{"compound": "V_O defect in amorphous In-Ga-Zn oxide, In/Ga/Zn = 4/1/1", "method": "HISS", "remark": "a learned potential made the glass; not checked against measurements", "standard deviation across sites of the minimum activation energy for a single vacancy jump, in the +2 charge state [eV]": 0.23}
{"compound": "V_O filled by two H in amorphous In-Ga-O, In:Ga = 1:5", "method": "HISS", "remark": "a learned potential made the glass; not checked against measurements", "standard deviation among sites of the lowest barrier to a single H jump between cations, q = 0 [eV]": 0.40, "std. dev. over sites of the min. single-hop barrier height, 2 H on metals → H on metal + OH, q = 0 [eV]": 0.29, "std. dev. over sites of the lowest activation energy E_a for forming H2 from two metal–hydrogen bonds in one step (charge 0) [eV]": 0.32}
{"compound": "V_O filled by two H in amorphous In-Zn-O, In:Zn = 1:1", "method": "HISS", "remark": "a learned potential made the glass; not checked against measurements", "standard deviation among sites of the lowest barrier to a single H jump between cations, q = 0 [eV]": 0.22}
{"compound": "hydrogen interstitial (H_i) in a-InGaZnO4 quenched at a rate of 3 K/ps", "method": "DD-PBE0", "remark": "a learned potential made the glass; not checked against measurements; in r2SCAN it would probably ionise first at some sites", "standard deviation among sites of the lowest barrier to a single H jump between cations, q = -1 [eV]": 0.36}
{"compound": "H interstitial in 1:3:2 (In:Ga:Zn) amorphous In-Ga-Zn oxide", "method": "HISS", "remark": "a learned potential made the glass; not checked against measurements; in r2SCAN it would probably ionise first at some sites", "standard deviation among sites of the lowest barrier to a single H jump between cations, q = -1 [eV]": 0.40}
{"compound": "H interstitial in 2:1:2 (In:Ga:Zn) amorphous In-Ga-Zn oxide", "method": "HISS", "remark": "a learned potential made the glass; not checked against measurements", "site-to-site standard deviation of the minimum single-hop proton migration barrier to another O, q = +1 [eV]": 0.31}
{"compound": "an O vacancy holding one H in amorphous In-Zn oxide (In:Zn = 1:5)", "method": "HSE06 (relaxed in HSE06)", "remark": "a learned potential made the glass; not checked against measurements; in r2SCAN it would probably ionise first at some sites", "standard deviation over sites of the lowest single-hop barrier, charge +1, from H on metal to a hydroxyl [eV]": 0.23}
{"compound": "an O vacancy in amorphous Ga-Zn oxide (Ga:Zn = 5:1)", "method": "HISS", "remark": "a learned potential made the glass; not checked against measurements; only 4 of 32 sites gave a value; in r2SCAN it would probably ionise first at some sites", "standard deviation over sites of the lowest single-hop barrier (charge 0, the O about it rearrange, while its electrons stay on the same two metals) [eV]": 0.60}
{"compound": "V_O filled by two H in amorphous In-Ga-Zn-O, In:Ga:Zn = 4:2:3", "method": "HSE06 (relaxed in HSE06)", "remark": "a learned potential made the glass; not checked against measurements; in r2SCAN it would probably ionise first at some sites; a larger cell would probably lower r2SCAN's barrier at most sites", "std. dev. over sites of the lowest activation energy E_a for forming H2 from two metal–hydrogen bonds in one step (charge 0) [eV]": 0.32}
{"compound": "V_O defect in amorphous In-Ga-Zn oxide, In/Ga/Zn = 2/1/3", "method": "HSE", "remark": "a learned potential made the glass; not checked against measurements", "standard deviation across sites of the minimum activation energy for a single vacancy jump, in the +2 charge state [eV]": 0.27}
{"compound": "V_O filled by two H in amorphous In-Ga-Zn-O, In:Ga:Zn = 1:1:2", "method": "HSE06 (relaxed in HSE06)", "remark": "a learned potential made the glass; not checked against measurements; in r2SCAN it would probably ionise first at some sites", "standard deviation among sites of the lowest barrier to a single H jump between cations, q = 0 [eV]": 0.39, "std. dev. over sites of the lowest activation energy E_a for forming H2 from two metal–hydrogen bonds in one step (charge 0) [eV]": 0.36, "std. dev. over sites of the min. single-hop barrier height, 2 H on metals → H on metal + OH, q = 0 [eV]": 0.45}
{"compound": "H interstitial in 5:1:6 (In:Ga:Zn) amorphous In-Ga-Zn oxide", "method": "HSE06 (relaxed in HSE06)", "remark": "a learned potential made the glass; not checked against measurements; only 8 of 28 sites gave a value; in r2SCAN it would probably ionise first at some sites; a larger cell would probably lower r2SCAN's barrier at most sites", "standard deviation over sites of the lowest single-hop barrier, charge -1, from H on metal to a hydroxyl [eV]": 0.23}
{"compound": "V_O filled by two H in amorphous In-Ga-Zn-O, In:Ga:Zn = 1:1:4", "method": "HSE06 (relaxed in HSE06)", "remark": "a learned potential made the glass; not checked against measurements", "std. dev. over sites of the min. single-hop barrier height, 2 H on metals → H on metal + OH, q = 0 [eV]": 0.18, "standard deviation among sites of the lowest barrier to a single H jump between cations, q = 0 [eV]": 0.48}
{"compound": "single hydrogen atom at an oxygen vacancy site in amorphous In-Ga-Zn oxide, cation ratio In:Ga:Zn = 2:1:1", "method": "HSE06 (relaxed in HSE06)", "remark": "a learned potential made the glass; not checked against measurements", "standard deviation over sites of the lowest single-hop barrier, charge +1, from H on metal to a hydroxyl [eV]": 0.29, "standard deviation among sites of the lowest barrier to a single H jump between cations, q = +1 [eV]": 0.55}
{"compound": "single H substituting for one O in amorphous In–Zn oxide of composition In:Zn = 1:3", "method": "HSE06 (relaxed in HSE06)", "remark": "a learned potential made the glass; not checked against measurements; in r2SCAN it would probably ionise first at some sites", "standard deviation over sites of the lowest single-hop barrier, charge +1, from H on metal to a hydroxyl [eV]": 0.29}